{"formula": "NaFe3O5", "sg": "Pnnm", "xc": "hybrid DFT (HSE06)", "maximum absolute site-projected moment within Fe spheres [μ_B]": 4.00, "maximum absolute site-projected moment within O spheres [μ_B]": 0.20}
{"formula": "LiRuSn4", "sg": "I4/mcm, no. 140", "xc": "DFT (r2SCAN)", "elastic shear modulus [GPa]": 53.4, "Young's modulus [GPa]": 131, "ν": 0.22, "theoretical density [g/cm³]": 7.80, "bulk modulus of elasticity [GPa]": 78.4, "universal anisotropy index (5G_V/G_R + K_V/K_R − 6)": 0.20}
{"formula": "Ta3PtN", "sg": "Cmcm, no. 63", "xc": "DFT (r2SCAN)", "ε′(633 nm)": 4.3, "optical dielectric constant (imaginary part, 633 nm)": 26}
{"formula": "Mg5Pt10Si16", "sg": "F-43m, no. 216", "xc": "DFT (r2SCAN)", "minimum Si–Si interatomic distance [Å]": 2.37, "distance between the nearest platinum and silicon atoms [Å]": 2.38, "distance between the nearest magnesium and platinum atoms [Å]": 2.76}
{"formula": "Ti3WCo2", "sg": "P4/mmm", "xc": "DFT (r2SCAN)", "ρλ along the worst axis [×10⁻¹⁶ Ω m²]": 15.1, "spin polarisation of the current [%]": 10}
{"formula": "KSeO3F", "sg": "P-3m1, no. 164", "xc": "DFT (r2SCAN)", "in-plane electron effective mass m*_ab [m_e]": 0.72, "effective mass of electrons along the crystallographic c axis [m_e]": 1.0}
{"formula": "Zr6AlC4", "sg": "Cmcm, no. 63", "xc": "DFT (r2SCAN)", "average QTAIM charge of Zr [e]": 1.65, "average QTAIM charge of Al [e]": -1.45, "average QTAIM charge of C [e]": -2.11}
{"formula": "Gd2TeO6", "sg": "P212121, no. 19", "xc": "DFT (r2SCAN)", "splitting between the top valence band and the next same-spin band [eV]": 0.00}